Simulation summary

tetragonal LiGaS2 (I-42d, no. 122), in the unit cell of LiInS2 | DFT-r2SCAN | mean nearest-neighbour distance 2.403 Å | average distance from the Ga site to its 4 nearest neighbors 2.344 Å
tetragonal AgIn2PSe2 (I-4m2, no. 119), under biaxial strain of +1% in the (001) plane, other dimensions fixed | DFT-HSE06 | mean nearest-neighbour distance 2.610 Å | distance from phosphorus to the closest atom in its first coordination shell 2.572 Å | longest center-to-vertex distance in the P coordination polyhedron 2.572 Å
cubic perovskite BaMoO3 (Pm-3m), -3% uniaxial strain along [111], other dimensions held | DFT-r2SCAN | mean nearest-neighbour distance 2.159 Å | distance from molybdenum to the closest atom in its first coordination shell 1.999 Å | longest center-to-vertex distance in the Mo coordination polyhedron 1.999 Å
cubic Ru3Al (Fm-3m, no. 225), in the unit cell of Fe3Al | DFT-r2SCAN | mean nearest-neighbour distance 2.505 Å | average distance from the Ru site to its 8 nearest neighbors 2.505 Å